{"compound": "ZnCdMgO3", "space_group": "P3m1", "method": "HSE06@PBE", "computed lowest direct band-gap energy E_dir [eV]": 2.723}